a single Mo adatom on W(110) with Ta in a quarter of its top layer | GGA-PBEsol (remark: not checked against measurements; the added element's arrangement is assumed) | minimum activation energy for surface diffusion by hopping 1.375 eV
ordered Sc0.125Al0.875N (space group Cm), As dopant on a Sc site (AsSc), alloy with ordered site occupancies | DD-RSH-CAM | highest thermodynamically stable charge state 2 e | lowest charge state that is stable -2 e